Crystal  Symmetry  Functional  Formation energy per atom [eV/atom]  expt.
cubic copper nitride (Cu₃N)  Pm-3m, no. 221  r2SCAN  0.2  formation enthalpy 17.8 kcal/mol, or 0.193 eV/atom (298 K)
rhombohedral Y-Fe compound YFe₃  R-3m, no. 166  r2SCAN0  0.0  -